Computed values

Compound	Space group	Method	Density of states within about 0.2 eV of the Fermi energy [states/eV per atom]
SrScAs	P4/nmm, tetragonal	DFT-HSE06	0.504